Calculations on a Si dangling bond (backed by two Si and one Ge, a model of the Pb1 centre) with added Br near the interface of SiO2 on Si0.75Ge0.25(001) with the in-plane lattice parameter of the Si0.75Ge0.25 fixed to that of Si (1.0 Å into the Si0.75Ge0.25 from interface 1) with HSE06 (remark: one site in one model; the site was built around H, so may be tight; a lower structure may be missing; its depth differs with its charge; not checked against measurements) yield a binding energy (positive if bound) relative to a free Br atom (charge 0 before and after) of 2.17 eV, a binding energy (positive if bound) relative to a free Br atom (Fermi level at the VBM of Si0.75Ge0.25) of 2.17 eV, a binding energy (positive if bound) relative to a free Br atom (Fermi level at mid-gap of Si0.75Ge0.25) of 2.17 eV and a binding energy (positive if bound) relative to a free Br atom (Fermi level at the CBM of Si0.75Ge0.25) of 2.04 eV.